Calculated properties

RPBE//r2SCAN+rVV10 run on otherwise hydrogen-terminated Si(001)-2×1 surface, reaction B(CH3)3(g) → B(CH3)2* + CH3* (dissociative adsorption) at the two atoms of one dimer (bare Si and bare Si), 2.36 nm² cell (remark: not checked against measurements) finished: binding energy of the reactant to the surface (negative if bound) = 0.26 eV, E(product) − E(separated reactants) = -1.36 eV
RPBE//r2SCAN+rVV10 run on α-cristobalite SiO2(101) with 4.9 single silanols per nm², reaction O-Hf(NEtMe)3* + H2 → O-HfH(NEtMe)2* + HNEtMe (co-reactant's ligand exchange; following O-H* + Hf(NEtMe)4 → O-Hf(NEtMe)3* + HNEtMe; the grafted Hf is bonded to one O and one OH of the surface), 1.63 nm² cell (remark: not checked against measurements) finished: E_ads of the unreacted molecule (negative = bound) = 0.03 eV, energy of the separated products relative to the separated reactants = 0.06 eV, overall reaction energy at the best site found, separated reactants to separated products = 0.06 eV, energy change from separated reactants to products still adsorbed on the surface = 0.09 eV, energy of desorption of the gaseous product = -0.03 eV
RPBE//r2SCAN+rVV10 run on Si0.5Ge0.5(100)-(2×1), with one H on each dimer atom, etch step (*Ge)2Ge(OH)2 + H2O(g) → (*Ge)Ge(OH)3 + *GeH (H2O breaking the Ge-Ge back bond; once the site has reacted with 1 H2O), 1.22 nm² cell (remark: not checked against measurements; one random arrangement of the alloy) finished: adsorption energy E_ads prior to reaction, with negative values for exothermic adsorption = -0.19 eV, energy of the product relative to the separated reactants = 0.61 eV